Within DFT-PBEsol, a (010)-oriented orthorhombic barium vanadium trisulfide surface (17.1 Å thick film) is found to have a work function Φ of 3.45 eV.
a (110)-oriented In2IrRh surface (Fm-3m, cubic) (4.5 Å thick film) was studied in DFT-PBEsol, where its work function Φ equals 4.70 eV.
Within DFT (r2SCAN), the (110) surface of Mg4Cu5Zn (P4/mmm) (8.7 Å film) is found to have a work function Φ of 3.91 eV.
Within DFT-PBEsol, a (111)-oriented film of BCr2Pt6 (thickness t ≈ 14 Å (ordered-cell indices), W substitution at the outermost Cr sites) is found to have a work function Φ of 5.49 eV.
A (110) film of Pd3In2Sb (about 12 Å thick (on the ordered crystal's own axes), with Cd for the outermost In) was studied in optB88-vdW, where its work function Φ equals 4.57 eV.
The (110) surface of Ca3Au4Ge2 (C2/m) (8.2 Å film) was studied in optB88-vdW, where its work function Φ equals 3.67 eV.
Within DFT-PBEsol, a (101)-oriented FeGa5Ru4 surface (P4/mmm, tetragonal) (11.7 Å thick film) is found to have a work function Φ of 4.17 eV.
a (10-11)-oriented Ag3In3Mg surface (R-3, rhombohedral) (12.7 Å thick film) was studied in optPBE-vdW, where its work function Φ equals 4.26 eV.
The (10-10) surface of HfRh3Ge2 (P63/mmc) (7.3 Å film) was studied in hybrid DFT (HSE06), where its work function Φ equals 4.70 eV.
The (101) surface of LaNi4Si2 (I4/mcm) (12.8 Å film) was studied in r²SCAN+rVV10, where its work function Φ equals 3.66 eV.
Within optPBE-vdW, a (101)-oriented film of Ir2MgTi2 (thickness t ≈ 11 Å (ordered-cell indices), Ru substitution at the outermost Ir sites) is found to have a work function Φ of 3.90 eV.
Within hybrid DFT (HSE06), the (100) surface of ScHfTi2Sb2 (I4mm) (5.9 Å film) is found to have a work function Φ of 3.84 eV.
The (010) surface of Y7Pd2Se2 (Imm2) (15.2 Å film) was studied in hybrid DFT (HSE06), where its work function Φ equals 3.60 eV.
Within DFT (r2SCAN), the (001) surface of IrSiTe (P21/c) (11.6 Å film) is found to have a work function Φ of 4.66 eV.
a (110)-oriented InIr4Y5 surface (P4/mmm, tetragonal) (7.1 Å thick film) was studied in rev-vdW-DF2, where its work function Φ equals 3.86 eV.
Within DFT-PBEsol, a (001)-oriented MoRhTi3 surface (Cmcm, orthorhombic) (6.6 Å thick film) is found to have a work function Φ of 4.52 eV.